| compound | symmetry | case | functional | remark | ΔEf [eV] |
|---|---|---|---|---|---|
| Al2Cu3Ni3 | R3m, no. 160 | neutral Al antisite on the Cu site (next to 4 Al, 1 Cu and 3 Ni), 32-atom cell, from the pure elements | PBEsol | - | -0.28 |
| CuF11NaZr2 | P-1, no. 2 | neutral F vacancy defect (site 5 of 6), 30-atom cell, from the pure elements | r²SCAN+rVV10 | doubtful: it includes the strain energy of another functional's geometry | 4.92 |
| CsKSnZn | Ama2, no. 40 | neutral Cs vacancy defect, 32-atom cell, from the pure elements | optPBE-vdW | doubtful: it includes the strain energy of another functional's geometry | 0.98 |
| Al4MoNbNi2 | P-4m2, no. 115 | neutral Al vacancy defect (next to 4 Al, 4 Nb and 4 Ni), 32-atom cell, from the pure elements | r2SCAN | - | 2.11 |
| Co3NiPt4 | I4/mmm, no. 139 | neutral Co vacancy defect (next to 4 Ni and 8 Pt), 32-atom cell, from the pure elements | PBEsol | - | 1.18 |
| LiSe2TlZn | C2/m, no. 12 | neutral Zn antisite on the Tl site, 30-atom cell, from the pure elements | LDA | doubtful: it includes the strain energy of another functional's geometry | 1.39 |
| Cu2Si | P-62m, no. 189 | neutral Si vacancy defect (site 2 of 2), 27-atom cell, Si-rich | SevenNet-0 (machine-learned potential) | - | -0.14 |
| LaRu3Ta2 | P4/mmm, no. 123 | neutral Ru antisite on the Ta site, 24-atom cell, from the pure elements | r2SCAN | - | 2.31 |
| SbScTe | I4/mmm, no. 139 | neutral Sb vacancy defect, 30-atom cell, from the pure elements | PET-OMat-S (machine-learned potential) | - | 0.00 |
| Sc2AgGa | Fm-3m | neutral C interstitial, 32-atom cell, from the pure elements | PET-OMAD-S (machine-learned potential) | - | 0.41 |
| Hf3O8W | P2, no. 3 | neutral O vacancy defect (site 1 of 4), 24-atom cell, from the pure elements | PBEsol | - | 5.48 |
| AsPd4Sn3Sr2 | P-4m2, no. 115 | neutral Sn vacancy defect (4-fold site), 30-atom cell, from the pure elements | PBEsol | - | 0.95 |
| Y3TaPt12 | P4/mmm | neutral Ta-on-Y antisite (site 2 of 2), 32-atom cell, from the pure elements | vdW-DF3-opt2 | doubtful: it includes the strain energy of another functional's geometry | 1.33 |
| Ba2Cd2As3 | C2/m | neutral As vacancy (8-fold site), 42-atom cell, from the pure elements | LDA | doubtful: it includes the strain energy of another functional's geometry | 1.71 |
| B6Ba | Pm-3m, no. 221 | neutral interstitial Ba, 56-atom cell, Ba-rich | PET-OMat-S (machine-learned potential) | - | 9.86 |
| Sn2Te3 | R-3m, no. 166 | neutral interstitial H, 35-atom cell, Sn-rich | rVV10 | - | 0.57 |